Simulation summary

Compound & Space group & Theory & Result \\
\hline
Mg(XeF2)2(AsF6)2 & Pbam & r2SCAN+rVV10 & mean atomic volume 15.8 Å³/atom \\
Ba3(PSe4)(PO4) & P-1 & r2SCAN shifted to the HSE06 gap & n(589 nm) for E ⊥ bc 2.17; c-axis refractive index at 589 nm 2.25; refractive index at 589 nm nearly normal to the ac plane 2.30 \\
Tl2InNpI6 & R3 & r2SCAN+rVV10 & magnitude of the Np spin magnetic moment with spin-orbit coupling 3.71 μ_B; net μ_spin (SOC) 3.88 μB per formula unit \\
CsRb2PbBr5 & Immm & r2SCAN+rVV10 & electron m* (∥ a) 0.099 m_0; electron m* (∥ b) 3.7 m_0 \\
Cs2CdCl3F & Immm & r2SCAN+rVV10 & shortest Cd–F bond length 2.26 Å; shortest Cd–Cl bond length 2.62 Å; shortest Cs–Cl bond length 3.36 Å \\
SrNi2Sn2 & P4/nmm & r2SCAN meta-GGA & absorption cross section per unit volume of a small sphere in water from 400 to 700 nm 29 μm²/μm³; absorption cross section per unit volume of a small sphere in water from 700 to 1350 nm 6.1 μm²/μm³ \\
LaMg3P3 & R-3 & r2SCAN meta-GGA & B/G 1.55; P-wave velocity VP 6.21 km s⁻¹; speed of sound (transverse waves) 3.66 km s⁻¹; vm 4.05 km s⁻¹; T_Debye 419 K; minimum phonon thermal conductivity 0.91 W m-1 K-1 \\
ZrPd6Ag & P4/mmm & r2SCAN meta-GGA & mean Bader charge on zirconium atoms 1.84 e; mean Bader charge on palladium atoms -0.33 e; mean Bader charge on silver atoms 0.13 e \\
La2Rh3AgGe4 & P-4m2 & r2SCAN meta-GGA & electron occupation of the 4d subshell per silver atom 9.7; DOS-weighted average of E − EF over occupied Ag 4d states -5.54 eV; electron occupation of the 4s subshell per germanium atom 1.4; DOS-weighted average of E − EF over occupied Ge 4s states -8.93 eV; electron occupation of the 4p subshell per germanium atom 2.8; DOS-weighted average of E − EF over occupied Ge 4p states -3.12 eV \\
RhGeSe4 & C2/m & r2SCAN+rVV10 & reflectance at 450 nm 49 %; reflectance at 550 nm 48 %; reflectance at 633 nm 48 %; reflectance at 650 nm 48 % \\
Li3CeTe3 & R-3 & r2SCAN+rVV10 & mean Bader basin volume V_Bader of Li 4.1 Å3; mean Bader basin volume V_Bader of Ce 22.7 Å3; mean Bader basin volume V_Bader of Te 55.5 Å3 \\
CoRhIr6 & P4/mmm & r2SCAN meta-GGA & magnitude of the Co spin magnetic moment with spin-orbit coupling 1.97 μ_B \\
SrCmVO4 & Aem2 & r2SCAN+U shifted to the HSE06 gap & calculated blueshift of the absorption onset from the bandgap 0.09 eV; direct absorption onset at α = 10 μm⁻¹ 2.72 eV; α_dir(589 nm) 0.00 per μm; theoretical maximum power conversion efficiency of a 0.5 μm thick solar cell from direct absorption 10.8 % \\
PrHIBr & P-3m1 & r2SCAN+rVV10 & electron effective mass in the ab plane 1.7 m_0; electron mass parallel to the c-axis 1.0 m_0 \\
CrMnCo2 & P4/mmm & r2SCAN meta-GGA & Fermi-level DOS projected onto Cr 3d orbitals (per eV per Cr atom) 1.64; Fermi-level DOS projected onto Mn 3d orbitals (per eV per Mn atom) 0.66; Fermi-level DOS projected onto Co 3d orbitals (per eV per Co atom) 0.50 \\
Mn2CrVTe6 & R3 & r2SCAN+rVV10 & mean atomic volume 25.5 Å³/atom \\
Ag2Nb4O7(SeO3)4 & P-1 & HSE06 hybrid DFT & calculated smallest valence-to-conduction band separation at the same k-point 3.22 eV; calculated band gap in the presence of spin-orbit coupling 3.03 eV \\
PbPtBr6 & C2/c & r2SCAN+rVV10 & mean Bader basin volume V_Bader of Pb 24.8 Å3; mean Bader basin volume V_Bader of Pt 16.0 Å3; mean Bader basin volume V_Bader of Br 32.6 Å3 \\
FrK2H3 & P-3m1 & r2SCAN+rVV10 & effective mass of holes in the a–b plane 1.6 m_0; c-axis hole effective mass 0.45 m_0 \\
YbPtP & P-6m2 & r2SCAN meta-GGA & ΔHf -1.36 eV atom⁻¹ \\
La4CuZn3 & P4/mmm & r2SCAN meta-GGA & bandwidth of hyperbolic dispersion 0.00 eV; average interband ε₂ between 800 and 2500 nm 30 \\
Y2In9Sn & P4/mmm & r2SCAN meta-GGA & absorption cross section per unit volume of a small sphere in water from 400 to 700 nm 9.3 μm²/μm³; absorption cross section per unit volume of a small sphere in water from 700 to 1350 nm 1.9 μm²/μm³ \\
SrAgGa & C2/m & r2SCAN meta-GGA & mean atomic volume 24.7 Å³/atom \\
Ba2Pr2Co4O11 & P2/m & r2SCAN+U & total mag. moment w/o 4f contribution 0.00 μB per formula unit \\